Relaxed structures from a DFT study of the gas-phase silylation W(CH3)6 + Si2H6 → W(SiH3)(CH3)5 + SiH3CH3

They can include metastable forms and fragments. Learned potentials proposed many of the starting structures.

A free molecule (5 C, 18 H, 1 Si and 1 W atoms, singlet), relaxed in ωB97X-D3(BJ):
25
pbc="F F F"
W 0.277 -0.136 -0.021
C -1.662 -0.96 -0.596
H -2.58 -0.522 -0.185
H -1.656 -2.031 -0.329
H -1.713 -0.905 -1.699
C -0.945 0.104 1.772
H -0.447 0.751 2.511
H -1.998 0.405 1.695
H -0.935 -0.926 2.177
C 1.379 1.238 -1.18
H 1.385 2.308 -0.928
H 2.417 0.855 -1.115
H 1.05 1.131 -2.228
C 1.682 -0.394 1.55
H 1.883 0.563 2.06
H 1.446 -1.154 2.308
H 2.608 -0.7 1.026
C 0.802 -1.857 -1.146
H 1.896 -1.74 -1.28
H 0.638 -2.77 -0.55
H 0.342 -1.993 -2.135
Si -1.259 1.815 -0.367
H -1.25 2.264 -1.795
H -0.668 2.936 0.432
H -2.691 1.717 0.021
